Simulation summary

r²SCAN predicts that substitutional phosphorus on the arsenic site (P_As) in As3S4Sc8Se in R-3m, rhombohedral (1 in 6) has a near-Fermi-level density of states (DOS, window half-width ≈ 0.4 eV) of 0.414 states/eV per atom.

LDA predicts that IrO8RhSr2 in C2, monoclinic has a near-Fermi-level density of states (DOS, window half-width ≈ 0.4 eV) of 0.796 states/eV per atom.

SCAN predicts that substitutional germanium on the arsenic site (Ge_As) (site 2 of 4) in As6Mn4S3 in R3m, rhombohedral (1 in 12) has a near-Fermi-level density of states (DOS, window half-width ≈ 0.4 eV) of 0.422 states/eV per atom.

TASK gives MoS4Ta in Pc, monoclinic a near-Fermi-level density of states (DOS, window half-width ≈ 0.4 eV) of 0.401 states/eV per atom.

PBEsol predicts that Ta substituting for Zr in Zr2FeAl3 in R-3m (1 in 8) has a near-Fermi-level density of states (DOS, window half-width ≈ 0.4 eV) of 0.927 states/eV per atom, a spin polarisation in the vicinity of the Fermi level of -8.06 %, a net magnetic moment of the simulation cell (spin only) of 6.521 μB and a largest atomic spin magnetic moment of 1.784 μB.

optPBE-vdW gives AlB4Cr2V in Pmmm, orthorhombic a near-Fermi-level density of states (DOS, window half-width ≈ 0.4 eV) of 0.400 states/eV per atom.

HISS predicts that substitutional hafnium on the titanium site (Hf_Ti) in AuCTi3 in Pm-3m, cubic (1 in 21) has a near-Fermi-level density of states (DOS, window half-width ≈ 0.4 eV) of 0.271 states/eV per atom.

r2SCAN+rVV10+SOC gives substitutional tin on the arsenic site (Sn_As) in As2FeRhSr in I-4m2, tetragonal (25% Sn) a near-Fermi-level density of states (DOS, window half-width ≈ 0.4 eV) of 0.489 states/eV per atom.

optB86b-vdW gives substitutional hafnium on the titanium site (Hf_Ti) (site 5 of 5) in Si8Ti7V in Pmmm, orthorhombic (14.3% Hf) a near-Fermi-level density of states (DOS, window half-width ≈ 0.4 eV) of 0.624 states/eV per atom.

PBEsol predicts that C6NbTa4Ti in P3m1, trigonal has a near-Fermi-level density of states (DOS, window half-width ≈ 0.4 eV) of 0.321 states/eV per atom.

r²SCAN predicts that a neutral vacant barium site (Va_Ba) in Ba2P2Sc in C2/c, monoclinic (30-atom cell) has a near-Fermi-level density of states (DOS, window half-width ≈ 0.4 eV) of 0.569 states/eV per atom.

r2SCAN+D3(BJ)-ATM predicts that a neutral Ti vacancy (site 3 of 3) in Ti3V2CN4 in I4mm (50-atom cell) has a near-Fermi-level density of states (DOS, window half-width ≈ 0.4 eV) of 0.485 states/eV per atom.

MS0 gives B12BaY in Fm-3m, cubic a near-Fermi-level density of states (DOS, window half-width ≈ 0.4 eV) of 0.071 states/eV per atom.

PBEsol gives Ag2Mo5 in I4/mmm, tetragonal a near-Fermi-level density of states (DOS, window half-width ≈ 0.4 eV) of 0.800 states/eV per atom, a Hill-averaged shear modulus G_H of 58.31 GPa, a Hill-averaged Young's modulus of 158.6 GPa, a C11 of 319.4 GPa, a C12 of 150.7 GPa and a C13 of 183.0 GPa.

PBEsol gives a neutral vacant tin site (Va_Sn) in AgPd9Sn2 in P4/mmm, tetragonal (24-atom cell) a near-Fermi-level density of states (DOS, window half-width ≈ 0.4 eV) of 0.905 states/eV per atom.

MS-B86bl predicts that substitutional tin on the zinc site (Sn_Zn) (next to 4 Mg and 8 Pt) in MgPt4Zn3 in I4/mmm, tetragonal (1 in 15) (remark: doubtful) has a near-Fermi-level density of states (DOS, window half-width ≈ 0.4 eV) of 0.234 states/eV per atom.